Simulation summary

[rev-vdW-DF2] H2* → 2H* step on Ru(0001) precovered with hexafluoroacetylacetonate (hfac) at 1.9 per nm², 1.59 nm² cell, hfac: hexafluoroacetylacetonate (remark: this method missed its lab check on clean surfaces' barriers): activation barrier from the adsorbed reactant = 0.09 eV, reverse activation barrier from the separately adsorbed products = 0.91 eV, energy of the transition state relative to the gas-phase reactant = -0.49 eV
[r2SCAN+rVV10//rev-vdW-DF2] reaction Rh(hfac)(CO)2* → Rh(hfac)(CO)* + CO* on Rh(211) precovered with 4.5 Si per nm², 1.78 nm² cell, hfac: hexafluoroacetylacetonate (remark: the same calculation in rev-vdW-DF2 missed its lab check on clean surfaces' barriers; DFT didn't follow the whole path; the slab's lower magnetic state isn't used): activation barrier from the adsorbed reactant = 0.29 eV, energy of the transition state relative to the gas-phase reactant = -4.05 eV
[rev-vdW-DF2] Al(CH3)2Cl* dissociation into Al(CH3)2* and Cl* on Al-terminated RuAl(100) with 13.0 preadsorbed F atoms per nm², surface cell area 1.07 nm² (remark: this method missed its lab check on clean surfaces' barriers; the surface itself rearranges; the layer rearranges into a higher form than its reference, and a lower one may exist; an adsorbed state may be short-lived): activation barrier from the adsorbed reactant = 0.42 eV
[RPBE//rev-vdW-DF2] HCOOH* dissociation to COOH* + H* on CO/Ir(111) with 7.8 CO species/nm², surface cell area 1.03 nm² (remark: the layer rearranges into a higher form than its reference, and a lower one may exist; the saddle is mainly another motion than the bond's breaking; the reactant is unbound in this method, so this means little): activation barrier from the adsorbed reactant = 0.86 eV
[r2SCAN+rVV10//rev-vdW-DF2] N2H4* → 2 NH2* on CH2CHCHCH2-precovered Mo(110) (1.8 CH2CHCHCH2/nm²), surface cell area 1.12 nm² (remark: the same calculation in rev-vdW-DF2 missed its lab check on clean surfaces' barriers; the layer has a lower arrangement that the search missed): activation barrier from the adsorbed reactant = 0.35 eV, reverse activation barrier from the separately adsorbed products = 3.65 eV, energy of the transition state less that on the clean surface, both relative to the gas = 0.33 eV
[rev-vdW-DF2] reaction AlCpCl2* → AlCpCl* + Cl* on Al-terminated NiAl(100) (remark: this method missed its lab check; an adsorbate's ring lies on the surface, and has nearly left its metal): activation barrier from the adsorbed reactant = 0.32 eV